Formula  Space group  System  Theory  Remark  Result
adsorbate-free amorphous HfO2  -  reaction [C6H5N]H* + MoCl5 → [C6H5N]MoCl4* + HCl at a full inhibitor layer of aniline (bound by aniline → C6H6N* + H*; 1.7 per nm²), less one molecule per cell,, 1.19 nm² supercell, gas pressure 10 Pa  transition-state theory on rev-vdW-DF2//r²SCAN+rVV10  not checked against measurements; an upper limit; one patch of a glass that a learned potential made; other bonds change too; the reference layer relaxed to a lower form; with estimated vibrations  log10 of the net rate per site in s⁻¹ at 250 °C, for this reaction in the absence of competing ones 4.1; log10 of the net rate per site in s⁻¹ at 400 °C, for this reaction in the absence of competing ones 4.1; log10 of the net rate per site in s⁻¹ at 550 °C, for this reaction in the absence of competing ones 4.0
a-In-Ga-O (cation ratio In:Ga = 3:1)  -  In atom (with a share of the trapped electrons; neighbours O at 2.20, 2.22, 2.32 and 2.45 Å; nearest metal In at 3.05 Å; 3.1 Å from the defect) at interstitial H (charge -1; as a hydroxyl; nearest metals In at 2.6 Å, Ga at 2.6 Å, In at 2.8 Å, In at 2.8 Å and In at 3.1 Å)  r²SCAN  a learned potential made the glass; it may ionize in a larger cell; metals trap two of the electrons, and in HSE06 such forms are almost never as stable as charge +1; includes a lasting rearrangement of the glass  change in s-orbital occupation in the atomic sphere relative to the same atom in the defect-free structure 0.15
adsorbed TaF2 + adsorbed H → adsorbed TaF + adsorbed HF on Si-terminated TaSi2(10-12)  -  -  r²SCAN+rVV10//rev-vdW-DF2  this method puts whole depositions too far uphill  reaction energy relative to isolated adsorbed species, without coadsorbate interactions 1.38 eV
clean GaAs(110)  -  Mo atom (bonded to 2 O and 2 Cl, and to As of the surface) of intact adsorbed MoO2Cl2, surface coverage 0.74 nm⁻²  HSE06 ΔSCF on r²SCAN+rVV10 geometries  its lab check passed, but had no case like this; its calibration, in a metal, may not carry over; less sure, as electrons probably drifted into a level that the hole pulls down; functionals disagree widely; less sure for a transition metal in a compound  EB(Mo 3d5/2) (adsorbate-free surface E_vac = 0, calibrated to one experimental line) 236.83 eV
SiO2 film on the Si(001) substrate in model 2  -  O atom (bonded to 2 Si at 1.62 to 1.64 Å with an angle of 139°; 3.2 Å from the defect's centre; 1.6 Å into the amorphous SiO2 from the interface) at a Si dangling bond (backed by three Si, a centre of the Pb family) (charge -1; 1.2 Å into the Si from the interface) in a stack  HSE06  one small model of the interface  ground-state O partial charge from intrinsic atomic orbitals -0.91 e
ligand-exchange pathway from TaBr5 + SiH2Cl2 to TaBr4Cl + SiH2BrCl in the gas phase  -  -  PW6B95-D3(BJ)//ωB97X-D3(BJ)  not checked against measurements  singlet TS enthalpy relative to isolated reactants (T = 298 K) 54.7 kJ/mol
CuAu-ordered Ga0.5Al0.5As  P-4m2  substitutional Pb on the Ga site, atomically ordered alloy  DD-RSH-CAM  this method missed its lab check on levels  PL FWHM (300 K, hole capture, initial charge 0) 0.25 eV
bare amorphous InGaZnO4  -  C atom (bonded to 3 H and N; one of 6 alike) of intact adsorbed SiH(NMe2)3, coverage 0.86 per nm²  HSE06 ΔSCF on r²SCAN+rVV10 geometries  not checked against measurements; one small patch, and a learned potential made the glass; at best metastable, as a reacted form is lower; a bond of the surface opens  C 1s BE shift relative to C coordinated to 3 H and one N in tris(dimethylamino)silane (TDMAS) vapor 0.37 eV